Computed values

Compound & Symmetry & System & Method & Remark & E_vac − EF [eV] \\
\hline
Pd-Zn-In compound Pd6ZnIn5 & C2/m & (010) slab, t_film = 6.8 Å & DFT (LDA) & doubtful: the k-mesh, or the interpolation on it, may be too coarse & 4.5 \\
yttrium platinum germanide (YPt2Ge) & P6_3/mmc & (10-10) slab, t_film = 15.0 Å & DFT (PBEsol) & - & 3.8 \\
WIrCo2 & - & (010) film, about 9 Å thick ({10-10} on the underlying hexagonal axes), with Ni for the outermost Ir & DFT (PBEsol) & - & 4.9 \\
calcium titanium antimonide (CaTiSb2) & R3m & (11-20) slab, t_film = 6.0 Å & DFT (PBEsol) & - & 3.5 \\
CaRhZn & Pnma & (110) surface, 11.1 Å film & DFT (LDA) & - & 2.7 \\
Ti-Ta-Nb-Ru compound Ti3TaNb2Ru6 & P-3m1 & (10-10) slab, t_film = 3.8 Å & hybrid DFT (HSE06) & - & 4.0 \\
ZrTi2C3 & I4/mmm & (110) surface, 4.4 Å film & DFT (LDA) & doubtful & 3.8 \\
Ru-Pt compound Ru5Pt & P-6m2 & (11-20) slab, t_film = 8.1 Å & DFT (r2SCAN) & - & 4.6 \\
Fe6Co2N & - & (101) film, about 8 Å thick (on the ordered crystal's own axes), with Mn for the outermost Co & DFT (PBEsol) & - & 4.8 \\
Ca-Y-Cu compound CaY2Cu & P4/mmm & (110) slab, t_film = 12.4 Å & r2SCAN+SOC & - & 3.0 \\
hafnium chromium silicide (HfCrSi) & Pnma & (010) slab, t_film = 6.8 Å & optB86b-vdW & - & 4.2 \\
Rb2Ni3S4 & Fmmm & (110) surface, 7.5 Å film & WC & - & 3.6 \\
yttrium copper phosphide (YCuP) & - & (11-20)-oriented slab, about 8 Å thick, orientation given in the ordered crystal's axes, with gold in place of the outermost copper & TASK & - & 4.3 \\
titanium tantalum boride (TiTaB3) & Cmcm & (001) slab, t_film = 9.2 Å & HSE03 & - & 4.3 \\
(100) ordered PtGe0.5Sn0.5 surface & Pmmn & t_film = 4.0 Å & r2SCAN+SOC & - & 4.8 \\
(11-20) MAX-phase CGeV2 surface & - & t_film = 7.4 Å & DFT (PBEsol) & - & 4.2 \\
(100) BC2LaY surface & I4mm & t_film = 11.2 Å & DFT (LDA) & doubtful: the cells may differ in a second way, such as a distortion that only some of them made, so their differences needn't come from the stated change & 3.7 \\
platinum silicide (PtSi) & - & (100)-oriented slab, about 8 Å thick, with aluminum in place of the outermost silicon & rev-vdW-DF2 & - & 4.5 \\
Ti3Ru4Al & I4/mmm & (100) surface, 4.3 Å film & r2SCAN+D3(BJ)-ATM & - & 4.5 \\
BaIrGeO6 & P312 & (11-20) surface, 10.2 Å film & DFT (LDA) & not the ground state; doubtful & 5.8 \\
Fe-Ga-Al compound FeGaAl & I4mm & (100) slab, t_film = 12.1 Å & DFT (LDA) & doubtful & 4.5 \\
Ca-Nb-Rh compound CaNbRh2 & P4/mmm & (110) slab, t_film = 4.4 Å & rVV10 & - & 3.8 \\
SrMg2SnSi & I4mm & (100) surface, 9.2 Å film & DFT (PBEsol) & - & 3.4 \\
(100) AsBiSr3 surface & Pmmn & t_film = 4.8 Å & DFT (LDA) & - & 3.1 \\